First-principles data

Q: What does DFT (r2SCAN) give for the (100) surface of Sc3Se in Cmcm (ending in Sc3Se over Sc3Se)?
A: The outward relaxation of surface Se atoms relative to the slab center is 0.05 Å.

Task: estimate the DFT (r2SCAN) result for the Zr5Sn3P(0001) surface in #193 (top layer half a plane of Zr2P, then Zr3Sn3).
Answer: outward relaxation of surface Zr atoms relative to the slab center -0.21 Å and outward relaxation of surface P atoms relative to the slab center 0.08 Å

Task: estimate the DFT (r2SCAN) result for the HfSnO4(010) surface in #65 (top layer O, then HfSnO2).
Answer: outward relaxation of surface O atoms relative to the slab center 0.06 Å

Task: estimate the DFT (r2SCAN) result for the V7Al45(001) surface in #12 (top layer half a plane of Al, then Al and Al).
Answer: outward relaxation of surface Al atoms relative to the slab center 0.13 Å

Task: estimate the DFT (r2SCAN) result for the (001) surface of Tm2Pt in Pnma (ending in Tm over Pt).
Answer: outward relaxation of surface Tm atoms relative to the slab center -0.02 Å

Task: estimate the DFT (r2SCAN) result for the La5V3O7S6(011) surface in #59 (top layer LaOS, then O).
Answer: outward relaxation of surface La atoms relative to the slab center -0.18 Å, outward relaxation of surface S atoms relative to the slab center 0.06 Å and outward relaxation of surface O atoms relative to the slab center -0.12 Å

Task: estimate the DFT (r2SCAN) result for the LaMn2Si2B(101) surface in #123 (top layer half a plane of MnB, then Si).
Answer: outward relaxation of surface Mn atoms relative to the slab center -0.08 Å and outward relaxation of surface B atoms relative to the slab center 0.01 Å

Q: What does DFT (r2SCAN) give for the Sr2P2S6(010) surface in #14 (top layer S, then S)?
A: The outward relaxation of surface S atoms relative to the slab center is -0.06 Å.